Calculated properties

MgO, (210) surface plane, top layer half a layer of MgO, then MgO / r²SCAN / outer atoms move out from slab middle (Mg) -0.05 Å / outer atoms move out from slab middle (O) 0.03 Å